Simulation summary

r2SCAN predicts that an H atom (neighbours Ga at 1.67 Å (which has 4 O), Ga at 1.89 Å (4 O); nearest O at 2.44 and 2.48 Å) at an O vacancy holding one H (charge -1; as H on metal; the missing O was bonded to 3 Ga; nearest metals Ga at 1.9 Å, Ga at 2.0 Å, Ga at 2.2 Å, Ga at 3.0 Å and Ga at 3.2 Å) in amorphous-phase Ga2O3 (remark: such values missed their lab check, which had only other elements; a learned potential made the glass; metals trap two of the electrons) has a NQCC C_Q for ²H of 0.065 MHz and a η (EFG) of 0.23.
LAK on r2SCAN geometries predicts that an H atom (neighbours Ga at 1.93 Å (which has 4 O), In at 2.00 Å (5 O), In at 2.23 Å (3 O); nearest O at 2.45 and 2.52 Å) at an O vacancy with one H 2.6 Å away (charge -1; as H on metal; the missing O was bonded to 3 In and 1 Ga; the metals nearest to the vacant site are In at 1.7 Å, Ga at 2.2 Å, In at 2.2 Å, Ga at 2.5 Å and Ga at 3.5 Å) in amorphous indium-gallium oxide (2:1 In:Ga) (remark: such values missed their lab check, which had only other elements; a learned potential made the glass; metals trap two of the electrons, and in HSE06 such forms are almost never as stable as charge +1) has a NQCC C_Q for ²H of 0.032 MHz and a η (EFG) of 0.81.
HSE06 on r2SCAN geometries predicts that an H atom (neighbours Ga at 1.65 Å (which has 3 O), Zn at 1.83 Å (3 O); nearest O at 2.57 and 2.65 Å) at an O vacancy holding two H (charge +2; as one H on metal and a hydroxyl; the missing O was bonded to 2 In, 1 Ga and 1 Zn; nearest metals Zn at 1.8 Å, Ga at 1.9 Å, In at 2.8 Å, In at 2.8 Å and In at 3.2 Å) in amorphous In-Ga-Zn oxide (In:Ga:Zn = 3:2:1) (remark: such values missed their lab check, which had only other elements; a learned potential made the glass) has a NQCC C_Q for ²H of 0.079 MHz and a η (EFG) of 0.11.
r2SCAN gives an H atom (neighbours Ga at 1.60 Å (which has 3 O), Zn at 1.93 Å (3 O); nearest O at 2.73 and 2.74 Å) at an O vacancy holding two H (charge 0; as two H on metals; the missing O was bonded to 2 Ga and 2 Zn; nearest metals Ga at 2.2 Å, Ga at 2.4 Å, Zn at 2.5 Å, Zn at 2.6 Å and Ga at 3.6 Å) in amorphous gallium-zinc oxide (2:1 Ga:Zn) (remark: such values missed their lab check, which had only other elements; a learned potential made the glass) a NQCC C_Q for ²H of 0.065 MHz and a η (EFG) of 0.29.
LAK on r2SCAN geometries predicts that an H atom (of a hydroxyl; nearest O at 0.977 and 1.99 Å; its O has Zn at 1.94 Å (which has 4 O), Zn at 2.14 Å (5 O), In at 2.45 Å (4 O)) at interstitial H (charge -1; as a hydroxyl; nearest metals Zn at 2.4 Å, Zn at 2.9 Å, In at 2.9 Å, Zn at 2.9 Å and In at 3.0 Å) in amorphous indium-zinc oxide (1:3 In:Zn) (remark: such values missed their lab check, which had only other elements; a learned potential made the glass; it may ionize in a larger cell; metals trap two of the electrons, and in HSE06 such forms are almost never as stable as charge +1; includes a lasting rearrangement of the glass) has a NQCC C_Q for ²H of 0.264 MHz and a η (EFG) of 0.03.
HSE06 on r2SCAN geometries predicts that an H atom (of a hydroxyl; nearest O at 0.993 and 2.90 Å; its O has Zn at 2.03 Å (which has 4 O), Zn at 2.07 Å (5 O), Zn at 2.24 Å (4 O)) at interstitial H (charge -1; as a hydroxyl; nearest metals Zn at 2.2 Å, Zn at 2.3 Å, Zn at 2.3 Å, Zn at 2.4 Å and Zn at 2.5 Å) in amorphous gallium-zinc oxide (1:5 Ga:Zn) (remark: such values missed their lab check, which had only other elements; a learned potential made the glass; it may ionize in a larger cell; metals trap two of the electrons, and in HSE06 such forms are almost never as stable as charge +1) has a NQCC C_Q for ²H of 0.223 MHz and a η (EFG) of 0.06.
r2SCAN gives an H atom (of a hydroxyl; nearest O at 0.974 and 1.95 Å; its O has Zn at 2.06 Å (which has 5 O), Zn at 2.08 Å (4 O), Ga at 2.09 Å (5 O)) at interstitial H (charge -1; as a hydroxyl; nearest metals Zn at 2.5 Å, Ga at 2.6 Å, Ga at 2.6 Å, Zn at 2.7 Å and Zn at 2.9 Å) in amorphous gallium-zinc oxide (1:1 Ga:Zn) (remark: such values missed their lab check, which had only other elements; a learned potential made the glass; metals trap two of the electrons) a NQCC C_Q for ²H of 0.267 MHz and a η (EFG) of 0.06.
LAK on r2SCAN geometries predicts that an H atom (of a hydroxyl; nearest O at 0.979 and 1.85 Å; its O has Ga at 1.90 Å (which has 4 O), Ga at 2.24 Å (5 O), Zn at 2.28 Å (4 O)) at interstitial H (charge +1; as a hydroxyl; nearest metals Ga at 2.4 Å, Zn at 2.5 Å, Zn at 2.5 Å, Zn at 2.7 Å and Zn at 2.7 Å) in amorphous gallium-zinc oxide (1:2 Ga:Zn) (remark: such values missed their lab check, which had only other elements; a learned potential made the glass; includes a lasting rearrangement of the glass) has a NQCC C_Q for ²H of 0.246 MHz and a η (EFG) of 0.07.